Calculated properties

DFT-r2SCAN gives In (indium metal) (I4/mmm) (body-centred tetragonal structure, in tension along [110], other stresses relaxed) (remark: in r2SCAN the structure is unstable, or nearly so, even before it's strained; past the peak, where the crystal may have given way) a bond length d of the most stretched In–In pair at a tensile strain of 2.8% of 3.276 angstrom.